{"compound": "wurtzite AlN with Mg replacing Al at the 180° domain wall on (10-10)", "system": "zigzag wall with the IDB* structure, biaxial strain ⊥ c = +2%, q = -1, wall area 93 Å²/defect", "method": "r2SCAN+rVV10", "shortest magnesium bond at the most stable domain-wall position [Å]": 2.02, "Bader charge on Mg at the lowest-energy domain-wall site [e]": 1.70, "distance from Mg to its nearest bonded neighbor in the preferred domain [Å]": 2.04, "QB(Mg), lower-energy domain [e]": 1.70}
{"compound": "Mg substituting for Ti at the head-to-tail 90° (101) domain wall in tetragonal PbTiO₃", "system": "charge state -2, defect at fractional coordinates (0.5, 0.5, 0.5) of the nonpolar parent cell, one defect per 89 Å² of domain wall", "method": "r2SCAN+rVV10", "shortest magnesium bond at the most stable domain-wall position [Å]": 2.02, "Bader charge on Mg at the lowest-energy domain-wall site [e]": 1.76, "distance from Mg to its nearest bonded neighbor in the preferred domain [Å]": 2.00, "QB(Mg), lower-energy domain [e]": 1.76}
{"compound": "Mg-doped 180° (010) domain wall (Mg on the Hf site) in the polar orthorhombic Pca2_1 phase of Hf₀.₅Zr₀.₅O₂", "system": "no reversal of the tetragonal pattern, no shift between polar layers, [001]-ordered alternating cation planes, defect charge -2 e, site (0, 0, 0) in the nonpolar parent cell, areal defect density on the wall 1/(53 Å²)", "method": "r2SCAN+rVV10", "shortest magnesium bond at the most stable domain-wall position [Å]": 2.05, "Bader charge on Mg at the lowest-energy domain-wall site [e]": 1.78, "distance from Mg to its nearest bonded neighbor in the preferred domain [Å]": 2.05, "QB(Mg), lower-energy domain [e]": 1.78}
{"compound": "Mg in place of Al paired with O in place of N at the 180° domain wall on (10-10) in wurtzite AlN", "system": "the zigzag inversion boundary IDB*, charge 0, defect at (0.333, 0.667, 0) and (0.333, 0.667, -0.5) of the non-polar parent's cell, one defect per 93 Å² of wall", "method": "r2SCAN+rVV10", "shortest magnesium bond at the most stable domain-wall position [Å]": 1.99, "Bader charge on Mg at the lowest-energy domain-wall site [e]": 1.70, "shortest oxygen bond at the most stable domain-wall position [Å]": 1.90, "Bader charge on O at the lowest-energy domain-wall site [e]": -1.79, "distance from Mg to its nearest bonded neighbor in the preferred domain [Å]": 1.99, "QB(Mg), lower-energy domain [e]": 1.70}